{"formula": "Ge(OH)F₂-OSiH₃ + OH⁻ reaction (aqueous, Ge-O cleavage, SiGe oxide cluster model)", "case": "3 additional explicit water molecules, 1 M etchant, associative mechanism", "xc": "r2SCAN-D4/SMD//B3LYP-D4", "remark": "this method missed its lab check", "ΔG‡(25 °C, largest rise from reactants or any earlier minimum) [kJ mol⁻¹]": 41.8, "log10 of the Eyring rate constant per bond (s⁻¹) at 25 °C and 1 M etchant": 5.5}
{"formula": "initially bare Mo(110), then modified (added F: 4.8 per nm²)", "case": "recoil ejection of F from the surface, kick along the outward normal to the F atom, which has 3 F-Mo bonds to the surface and is outermost, 0.84 nm² cell at 0 K, one trajectory after a recoil of 5.613 eV", "xc": "r2SCAN molecular dynamics", "remark": "the fragment may still share charge with the slab where its flight was stopped", "highest force resisting the escape of F from the surface [eV/Å]": 2.67, "vertical distance risen by F at the point of strongest force [angstrom]": 0.80, "polar angle of the outgoing velocity as the F comes free [°]": 4, "tangential kinetic energy of the fluorine atom as it breaks free of the surface [eV]": 0.00, "kinetic energy Ek of the slab as the fluorine atom comes free of the surface [eV]": 0.11, "displacement of the most displaced slab atom as the fluorine atom clears the surface [angstrom]": 0.13}
{"formula": "α-Al₂O₃", "case": "Hg_Al center, charge +1, spin 1, about C3 symmetry, nucleus: Al with 6 O at 1.82 to 1.97 Å, 2.9 Å from the atom with the most spin, mean of 3 alike", "xc": "DD-PBE0 on HSE06 geometries", "remark": "the isotropic part lacks core polarization", "²⁷Al Fermi contact coupling A_iso [MHz]": -5.62, "²⁷Al anisotropic hyperfine constant b (A∥ = a + 2b) [MHz]": 0.29}
{"formula": "interstitial H in amorphous In-Sn-Zn oxide (In:Sn:Zn = 1:1:1)", "xc": "DD-PBE0", "remark": "a learned potential made the glass; not checked against measurements; leaves out levels buried in the valence band; some of its traps are shallow in r2SCAN, and may ionise in a larger cell", "site-to-site scatter (1σ) of the occupied KS defect level, charge state -1, hydroxyl and two trapped electrons [eV]": 0.47}
{"formula": "amorphous In-Zn oxide (In:Zn = 2:1)", "case": "O atom (bonded to 2 In and 2 Zn at 2.00 to 2.25 Å), defect-free, quenched sample 5", "xc": "r2SCAN", "remark": "such values missed their lab check; a learned potential made the glass", "¹⁷O quadrupole coupling constant (C_Q) [MHz]": 1.91, "quadrupolar asymmetry": 0.85}
{"formula": "Hf(cyclo[CCHCHCHCH])Cp adsorbed on Si-terminated HfSi(210) (axes b < c < a)", "xc": "rev-vdW-DF2", "d_min(Hf–Si), adsorbate Hf to surface Si [angstrom]": 2.67, "shortest hafnium-hafnium bond from adsorbate to surface [angstrom]": 3.29, "d_min(C–Hf), adsorbate C to surface Hf [angstrom]": 2.52, "d_min(H–Hf), adsorbate H to surface Hf [angstrom]": 2.21, "d_min(C–Si), adsorbate C to surface Si [angstrom]": 1.92, "r_max(Hf–C), adsorbate-internal bonds [angstrom]": 2.79}
{"formula": "surface step Al(CH₃)₂Cl(ads) → Al(CH₃)Cl(ads) + CH₃(ads) on Al/Sc-terminated Al₃Sc(111) with a preadsorbed CH₃ coverage of 8.6 nm⁻²", "case": "periodic surface cell of 1.16 square nanometres", "xc": "harmonic transition-state theory on RPBE//rev-vdW-DF2", "remark": "may be too fast, as any rise to the separated fragments isn't counted; the reactant is unbound in this method, so this means little", "log10(kf/s⁻¹) at 200 °C": -19.9, "log10(kf/s⁻¹) at 300 °C": -14.5, "log10(kf/s⁻¹) at 400 °C": -10.7}
{"formula": "V_O defect in the interface region of Al₂O₃ on In₀.₅Ga₀.₅As(110)", "case": "0.3 Å into the amorphous Al2O3 from interface 1, the upper (110) face of In0.5Ga0.5As against Al2O3, at a site bonded to 2 Al + 1 Ga", "xc": "HISS", "remark": "one site in one model; includes a wider rearrangement of the stack; the carrier is trapped on other atoms nearby; not converged with the cell's size; the same calculation in HSE06 missed its lab check", "defect transition level (+1/0) above EV of In₀.₅Ga₀.₅As [eV]": 0.10}
{"formula": "SiO₂(101) (α-cristobalite, 4.9 single silanols/nm²)", "case": "band of the Si-O stretch of OH bonded to Hf and Si (one mode per cell) at the reacting site before the step O-HfCl3* + O → O-HfOCl2* + Cl (earlier: HfCl4 binds at O-H and loses Cl as HCl), slab model with a cell area of 1.6 nm²", "xc": "rev-vdW-DF2", "remark": "such values missed their lab check in r2SCAN+rVV10; less sure, as it couples to atoms that were held", "vibrational frequency in the harmonic approximation [cm-1]": 799}
{"formula": "β-Ga₂O₃", "case": "nearest-neighbor Fe_Ga–Li_Ga pair, charge +1, spin 3, on the Ga site with 4 O at a mean 1.84 Å and the Ga site with 6 O at a mean 2.00 Å, about C1 symmetry, nucleus: O with 2 Ga at 1.90 to 2.02 Å and 1 Li at 1.95 Å, 4.61 Å from the atom with the most spin", "xc": "HSE06", "smallest-magnitude principal value of the ¹⁷O hyperfine tensor [MHz]": 11.1, "¹⁷O A-tensor eigenvalue of intermediate magnitude [MHz]": 11.4, "¹⁷O A-tensor eigenvalue of largest magnitude [MHz]": -52.2, "core-polarisation term of the isotropic ¹⁷O HFCC [MHz]": 18.1}
{"formula": "amorphous Ga-Zn-O with Ga:Zn = 5:1", "case": "O atom (bonded to 2 Ga and 1 Zn; 3.94 Å from the defect) at interstitial H (charge -1; as a hydroxyl; nearest metals Ga at 2.4 Å, Ga at 2.5 Å, Ga at 2.5 Å, Ga at 2.7 Å and Ga at 2.9 Å)", "xc": "LAK on r2SCAN geometries", "remark": "such values missed their lab check; a learned potential made the glass; metals trap two of the electrons; includes a lasting rearrangement of the glass", "¹⁷O quadrupole coupling constant (C_Q) [MHz]": 4.62}
{"formula": "alpha-quartz GeO2", "sg": "P3121", "case": "Mg on Ge's site, charge +2, spin 2, about C1 symmetry, nucleus: O with 2 Ge at 1.75 to 1.76 Å, 5.56 Å from the atom with the most spin", "xc": "r2SCAN on HSE06 geometries", "remark": "a lower, rearranged state exists; the ground state is unsure", "oxygen-17 quadrupole coupling constant (QCC) [MHz]": -6.81, "Voronoi spin population of the atom [electrons]": 0.040}
{"formula": "monoclinic ZrO2", "sg": "P21/c", "case": "La on Zr's site next to Nb on Zr's site, charge +1, spin 1/2, about C1 symmetry, nucleus: Nb with 7 O at 1.87 to 2.30 Å, part of the defect, 4.65 Å from the atom with the most spin", "xc": "DD-PBE0 on HSE06 geometries", "remark": "transition-metal guests' couplings missed their lab check; a lower, rearranged state exists", "A_iso(⁹³Nb) [MHz]": -0.35, "dipolar ⁹³Nb hyperfine coupling T (A∥ = A_iso + 2T) [MHz]": 0.20}
{"formula": "a-InGaZnO₄ (cooling rate 270 K/ps)", "case": "O atom (bonded to 1 In, 1 Ga and 1 Zn; 3.87 Å from the defect) at interstitial H (charge -1; as a hydroxyl; nearest metals Zn at 2.3 Å, Zn at 2.4 Å, In at 3.0 Å, Ga at 3.0 Å and In at 3.0 Å)", "xc": "r2SCAN", "remark": "not checked against measurements; a learned potential made the glass; metals trap two of the electrons, and in HSE06 such forms are almost never as stable as charge +1; without the cell's charged background, about 0.2 eV higher per unit of positive charge; with the core hole its sign may differ", "O 1s XPS binding energy shift (initial-state approximation) referenced to the mean of all O sites in the defect-free film [eV]": -0.01, "initial-state ΔBE(O 1s) vs. the same atom without the defect [eV]": 0.05}
{"formula": "gaseous MoCl(NCMe)2", "case": "name: bis(acetonitrile)chloromolybdenum", "xc": "CCSD(T)//ωB97X-D3(BJ)", "remark": "not checked against measurements; the ion may have a lower form", "adiabatic EA [eV]": 1.60}
{"formula": "the reaction CH2C(CH2)NCH* → CH2C(CH2)N* + CH* on Ni/Si-terminated NiSi(010) (axes b < a < c)", "xc": "harmonic transition-state theory on rev-vdW-DF2", "remark": "this method missed its lab check on barriers; the saddle has no imaginary mode on a rigid slab", "log10(kf/s⁻¹) at 200 °C": 1.7, "log10(kf/s⁻¹) at 300 °C": 3.8, "log10(kf/s⁻¹) at 400 °C": 5.2, "log10 of the reverse rate constant in s⁻¹ at 300 °C, per site at unit coverages": -1.7}